Q: What does r²SCAN+rVV10 give for a surface Al atom (bonded to H and 3 N; 0.1 Å above the adsorbate-free surface's top heavy atom) beside reacted GeH4 (split into GeH3 (on N) and H (on Al)) on bare AlN (10-10) substrate (adsorbed at a surface density of 1.08 × 10¹⁴ per cm²) (remark: other products may be lower)?
A: The bonded Al–H distance is 1.61 Å, the smallest bond length d(Al–N) is 1.88 Å and the longest Al-N bond distance is 1.95 Å.